Formula & Space group & Case & Functional & Remark & Result \\
\hline
bare W(110) & - & O atom (in C5O5W; bonded to C; one of 3 alike) of reacted W(CO)6 (split into C5O5W (on W) and CO (on W)), coverage 0.88 per nm² & r2SCAN on r2SCAN+rVV10 geometries & other products may be lower & net Bader charge of the oxygen atom in the ground state -1.11 e; CLS_max − CLS_min for O 1s over like atoms (initial state) 0.14 eV \\
amorphous TaN & - & without spin & r2SCAN meta-GGA & not checked against measurements; a learned potential made the glass & mass density 13.41 g/cc; density of states at the Fermi level 0.26 states/(eV atom) \\
gas-phase dissociative electron attachment e⁻ + InCl(NMe3) → In(NMe3) + Cl⁻ & - & - & ωB97M-V//ωB97X-D3(BJ) & not checked against measurements & reaction threshold energy from thermochemistry at 0 K 1.05 eV \\
amorphous InGaZnO_x (In/Ga/Zn molar ratio 1/3/2) & - & O atom (bonded to 2 Ga and 1 Zn; 2.56 Å from the defect) at an O vacancy holding two H (charge +2; as one H on metal and a hydroxyl; the missing O was bonded to 2 In, 1 Ga and 1 Zn; nearest metals Ga at 1.7 Å, In at 2.2 Å, Zn at 2.6 Å, In at 2.7 Å and Ga at 3.7 Å) & r2SCAN meta-GGA & such values missed their lab check; a learned potential made the glass & nuclear quadrupole coupling constant C_Q of ¹⁷O 4.47 MHz; asymmetry parameter η of the electric field gradient tensor 0.31 \\
gaseous Ir(C5Me5)(CO) & - & name: carbonyl(pentamethylcyclopentadienyl)iridium & r2SCAN-D4//ωB97X-D3(BJ) & not checked against measurements; a ground state's spin is unsure & vertical IE 6.34 eV; adiabatic ionization potential 6.21 eV; E(neutral) − E(anion) with both at the neutral equilibrium geometry 1.00 eV; adiabatic electron affinity E$_{ea}$ 1.33 eV \\
single Fe atom on a freestanding h-BN monolayer with a tetravacancy made by removing one nitrogen atom and its three nearest neighbours & - & - & rev-vdW-DF2 on r2SCAN+rVV10 geometries & not checked against measurements; leaving the opening costs more & permeation barrier across the sheet, referenced to the landing site 0.03 eV \\
atomic O adsorbed on Mo(110) precovered with 7.1 N per nm² & - & 1.12 nm² cell & RPBE//rev-vdW-DF2 & the same calculation in rev-vdW-DF2 missed its lab check on clean surfaces; the layer rearranges into a higher form than its reference, and a lower one may exist & formation energy w.r.t. H$_2$O(g) + H$_2$(g) -0.88 eV; ΔΔE_ads vs. clean surface (positive = weaker binding) 0.52 eV \\
isolated neutral Ge–Tc atom pair & - & lowest electronic state found, head-on collision, by centre-of-mass energy & scalar-relativistic r2SCAN & not checked against measurements & distance of closest approach r$_0$ at E = 300 eV 0.848 Å; distance of closest approach r$_0$ at E = 1000 eV 0.618 Å; distance of closest approach r$_0$ at E = 3000 eV 0.445 Å \\
wurtzite AlN & P6$_3$mc & substitutional iron impurity at the aluminum site, neutral, 5 unpaired electrons, 1e20 defects/cm³ & PBEsol (partly with r2SCAN force constants) + T-matrix and Boltzmann transport & the same calculation in r2SCAN missed its lab check; leaves out scattering by the defect's spin or reorientation & mean defect scattering rate of 2 THz phonons 0.29 ns⁻¹; mean defect scattering rate of 3 THz phonons 2.0 ns⁻¹; mean defect scattering rate of 4 THz phonons 11 ns⁻¹; mean defect scattering rate of 6 THz phonons 150 ns⁻¹; mean defect scattering rate of 8 THz phonons 73 ns⁻¹; mean defect scattering rate of 12 THz phonons 62 ns⁻¹ \\
reaction Rh(cod)* + O* → Rh(cyclo[CH2CH2CHCHCH2CHCHCH])* + OH* on Rh(111) & - & cod: 1,5-cyclooctadiene & harmonic transition-state theory on RPBE//rev-vdW-DF2 & - & log10 k$_{fwd}$ (s⁻¹ per site, unit coverages) at 200 °C -0.9; log10 k$_{fwd}$ (s⁻¹ per site, unit coverages) at 300 °C 1.6; log10 k$_{fwd}$ (s⁻¹ per site, unit coverages) at 400 °C 3.3; log10 of the backward rate constant in site⁻¹ s⁻¹ at 300 °C and unit coverages 5.3 \\
OH⁺ + TaO(OH)$_2$ + 2e⁻ fragmentation channel of gas-phase TaO(OH)$_3$ under electron impact & - & - & CCSD(T)//ωB97X-D3(BJ) & not checked against measurements & reaction threshold energy from thermochemistry at 0 K 18.41 eV \\
gas-phase dissociation BCl(NEt2) → BCl + NEt2 & - & - & ωB97M-V//ωB97X-D3(BJ) & not checked against measurements & bond dissociation energy (BDE) at 0 K 3.52 eV \\